[r2SCAN] orthorhombic MgCsH3: electron mass (along a) = 0.38 m_e, electron mass (along b) = 0.70 m_e, electron mass (along c) = 0.73 m_e
[r2SCAN+rVV10] triclinic C18H18Bi2Br6S4 [P-1, triclinic]: electron mass (at 21° from [1−1−1]) = 0.67 m_e, electron mass (at 20° from [111]) = 1.9 m_e, electron mass (at 18° from [01−1]) = 31 m_e
[r2SCAN+rVV10] C8H6CaO5 [P21/c]: electron mass (at 3° from a) = 6.6 m_e, electron mass (along b) = 8.4 m_e
[r2SCAN+rVV10] tetragonal AuFr2Cl4 [P4/mmm, tetragonal]: electron mass (in the ab plane) = 34 m_e
[r2SCAN+U] rhombohedral MoV3O6 [R3, rhombohedral]: electron mass (in the ab plane) = 4.4 m_e, electron mass (along c) = 6.4 m_e
[r2SCAN] monoclinic BaMg3P4O14 [P21/c, monoclinic]: electron mass (at 19° from [101]) = 0.53 m_e, electron mass (across that direction) = 0.50 m_e
[r2SCAN+U] trigonal U2MgBa3O9 [P-3m1, trigonal]: electron mass (in the ab plane) = 3.4 m_e, electron mass (along c) = 27 m_e
[r2SCAN+rVV10] monoclinic BiSr3P [P21/c, monoclinic]: electron mass (at 8° from [101]) = 0.17 m_e, electron mass (at 6° from [10−1]) = 0.19 m_e, electron mass (along b) = 0.26 m_e
[r2SCAN+rVV10] monoclinic BiYTe3 [P21/m, monoclinic]: electron mass (at 4° from [101]) = 0.36 m_e, electron mass (along b) = 0.50 m_e, electron mass (at 18° from [10−1]) = 13 m_e
[r2SCAN+rVV10] triclinic C24H10Cr2F4O10P2 [P-1, triclinic]: electron mass (at 5° from the normal to the bc plane) = 4.5 m_e, electron mass (at 8° from [011]) = 12 m_e, electron mass (at 15° from [01−1]) = 28 m_e
[r2SCAN] BaNbO3 [P63/mmc]: electron mass (in the ab plane) = 0.87 m_e, electron mass (along c) = 2.4 m_e
[r2SCAN] trigonal Cr2LuKO8 [P-3m1, trigonal]: electron mass (in the ab plane) = 1.9 m_e, electron mass (along c) = 11 m_e
[r2SCAN] monoclinic TaInCa2O6 [C2/m, monoclinic]: electron mass (at 22° from the normal to the ab plane) = 0.59 m_e, electron mass (along b) = 0.65 m_e, electron mass (at 2° from [10−1]) = 0.75 m_e
[r2SCAN+U] monoclinic V3PbCs2F12 [C2/m, monoclinic]: electron mass (at 17° from the normal to the ab plane) = 3.0 m_e, electron mass (along b) = 9.7 m_e
[r2SCAN] orthorhombic TiNd2O5: electron mass (along b) = 1.7 m_e, electron mass (along c) = 2.0 m_e
[r2SCAN] orthorhombic CuSeO3·2H2O [P212121, orthorhombic]: electron mass (along c) = 3.7 m_e, electron mass (along a) = 20 m_e, electron mass (along b) = 23 m_e
[r2SCAN+rVV10] trigonal PuLaKCl6 [P-31c, trigonal]: electron mass (in the ab plane) = 22 m_e
[r2SCAN] trigonal potassium tellurate(IV) [P-3, trigonal]: electron mass (in the ab plane) = 1.1 m_e, electron mass (along c) = 1.8 m_e
[r2SCAN+rVV10] monoclinic C12H12Cl2N4O4Pd [Cc, monoclinic]: electron mass (along b) = 2.1 m_e, electron mass (along a) = 3.0 m_e, electron mass (normal to the ab plane) = 11 m_e
[r2SCAN+rVV10] monoclinic Pr4K2O2Cl9 [P21/m, monoclinic]: electron mass (along b) = 1.9 m_e, electron mass (at 11° from [10−1]) = 6.5 m_e, electron mass (at 18° from [101]) = 14 m_e
[r2SCAN] orthorhombic MgLiNa2H5 [Cmc21, orthorhombic]: electron mass (along a) = 0.39 m_e, electron mass (along c) = 1.2 m_e
[r2SCAN+rVV10] rhombohedral LuKSe2 [R-3m, rhombohedral]: electron mass (in the ab plane) = 0.43 m_e, electron mass (along c) = 0.71 m_e
[r2SCAN] Rb4RuO4 [C2/m]: electron mass (at 5° from a) = 12 m_e, electron mass (along b) = 18 m_e
[r2SCAN] orthorhombic CuSm2NaS4 [Cmcm, orthorhombic]: electron mass (along a) = 0.31 m_e, electron mass (along b) = 0.94 m_e, electron mass (along c) = 4.0 m_e